DFT (PBE) predicts that ThAuIn (space group P63mc) has a net spin moment of 0.00 μ_B/atom.
DFT (r2SCAN) gives Sc2CoSn6 (space group Cmmm) a net spin moment of 0.00 μ_B/atom.
r2SCAN+rVV10 gives orthorhombic CuHfKSe3 (space group Cmcm, orthorhombic) a net spin moment of 0.00 μ_B/atom.
HSEsol predicts that hexagonal magnesium polonide (space group P6_3mc, hexagonal) has a net spin moment of 0.00 μ_B/atom.
DFT (r2SCAN) gives cubic IrPd2Sb (space group Fm-3m, cubic) a net spin moment of 0.00 μ_B/atom.
DFT (r2SCAN) gives trigonal PdPt2Sn3Ti3 (space group P3m1, trigonal) a net spin moment of 0.00 μ_B/atom.
DFT (r2SCAN) gives tetragonal C2CaLaSi4W4 (space group P4/mmm, tetragonal) a net spin moment of 0.00 μ_B/atom.
DFT (PBE) gives orthorhombic AlCrNa2O4 (space group Pmc2_1, orthorhombic) a net spin moment of 0.00 μ_B/atom.
DFT (r2SCAN) predicts that monoclinic gadolinium copper oxide (space group P2_1/c, monoclinic) has a net spin moment of 0.00 μ_B/atom.
r2SCAN+rVV10 gives rhombohedral Bi10Gd3Mn7 (space group R-3m, rhombohedral) (remark: the magnetic order is undecided) a net spin moment of 2.44 μ_B/atom.
DFT (r2SCAN) gives AuCd-type MoPt a net spin moment of 0.00 μ_B/atom.
r2SCAN+D3 predicts that Zr2Pt2AlSb (space group Pmn21) has a net spin moment of 0.00 μ_B/atom.